Formula, Space group, System, Functional, Remark, Result, experiment
Ba2LaRuO6, R-3, "+1.5% biaxial strain in the (0001) plane, other dimensions held", DFT-r2SCAN, not the ground state; without LO-TO splitting, top zone-centre optical mode 710 cm-1, -
magnesium indium selenide (MgIn₂Se₄), "I-4, tetragonal", -, DD-r2SCANH, -, "theoretical direct gap Eg,dir 2.778 eV", -
silver sodium hydride (Ag₂Na₃H₅), "C2/m, monoclinic", -, DFT-PBEsol, doubtful: two programs disagree under PBEsol, average volume per atom 16.7 Å3/atom, -
TaNbVN3, P3, -, DFT-PBEsol, -, incompressibility 302 GPa, -
MgZnSe2, I-42d, -, GLLB-SC, -, CBM effective mass 0.19 mₑ, -
MgRh5, R32, +2.4% biaxial strain in the (0001) plane, HSE12s, -, theoretical band gap Eg 0.00 eV, -
In2AlP2As, I-4m2, -, DD-RSH-CAM, -, theoretical band gap Eg 1.59 eV, -
potassium barium strontium antimonide (K₂BaSrSb₂), "P-4m2, tetragonal", -, SevenNet-l3i5 (machine-learned potential), -, average volume per atom 46.0 Å3/atom, -
GaBr₂I, "C2/m, monoclinic", -, DFT (LDA), -, mh* (harmonic average over directions) 2.180 mₑ; Voigt–Reuss–Hill shear modulus 4.97 GPa; E_Hill 12.90 GPa; ν_VRH 0.297, -
PtAu2Zn, P4/mmm, on the lattice of NiAu2Zn, DFT-r2SCAN, doubtful, ⟨vF⟩ 7.392 10⁵ m/s, -
lanthanum indium fluoride (LaInF₆), "Fm-3m, cubic", -, r2SCAN+D4, -, mh* (harmonic average over directions) 1.368 mₑ, -
4H-stannic sulfide, -, at 4 GPa, r2SCAN+D3(BJ), -, ΔV/V -9.010 %, -
CuSi₂P₃, "Imm2, orthorhombic", -, PET-OMAD-S (machine-learned potential), -, Voigt–Reuss–Hill shear modulus 49.84 GPa; E_Hill 128.5 GPa; ν_VRH 0.289; polycrystalline longitudinal elastic wave velocity vl 7.104 km s⁻¹; transverse wave speed cT in a polycrystalline solid 3.870 km s⁻¹; Debye characteristic temperature from elastic data 493.3 K, -
hafnium zirconium tin oxide (HfZr₂SnO₈), "P-42m, tetragonal", -, RS-DDH, -, theoretical band gap Eg 5.94 eV, -
Cd₆S₄SeTe, "P3m1, trigonal", -, DFT-PBEsol, -, elastic stiffness constant C44 13.21 GPa; ν_VRH 0.370; polycrystalline longitudinal elastic wave velocity vl 3.796 km s⁻¹; transverse wave speed cT in a polycrystalline solid 1.722 km s⁻¹; Debye characteristic temperature from elastic data 193.3 K, -
SiGe, Pmma, -, LDA (VWN), -, theoretical band gap Eg 0.23 eV, "Si0.5Ge0.5 (alloy, amorphous): optical gap = 1.45 eV (film, hydrogenated a-Si,Ge:H, about 50 at.% Ge, glow discharge, Tauc plot)"
MnPt₂Ga intermetallic, "P4/mmm, tetragonal", -, DFT-r2SCAN, not the ground state, mass per unit volume 14.51 g/cc; mean nearest-neighbor separation 2.715 Å; unit cell dimension a 4.016 Å; c-axis lattice parameter 3.654 Å; average nearest-neighbor distance at the 8-coordinate Pt site 2.715 Å, -
Cd₅ZnSSe₅, "R3, rhombohedral", -1% biaxial strain in the (0001) plane, HSE12s, -, average volume per atom 27.0 Å3/atom, -
palladium selenide (Pd₄Se), "P-42₁c, tetragonal", +3.6% uniaxial strain along [001], DFT-HSE06, -, mean density of states in a window of roughly ±0.2 eV centred on EF 0.345 states/eV per atom; strain energy 5.370 meV per atom; axial stress under uniaxial loading (tensile positive) 2.814 GPa, -
Zr3NbPd4Ga4, Cm, -, DFT-PBEsol, -, theoretical band gap Eg 0.00 eV, -
Na2LiI3Br6, C2/m, -, PET-OMat-S (machine-learned potential), -, E_form -0.96 eV/atom, -
ScSbSe₃, "P2₁/m, monoclinic", +2% uniaxial strain along [100], r2SCAN+D3(BJ), -, theoretical band gap Eg 0.81 eV, -
TeP₂O₆F₂, "P-3, trigonal", -1% biaxial strain in the (0001) plane, HSE06+D3, -, εzz (z normal to the (0001) plane) 1.140 %, -
ordered Al₀.₂₅In₀.₇₅Te, "I422, tetragonal", -, DFT (LDA), -, E_form -0.16 eV/atom, -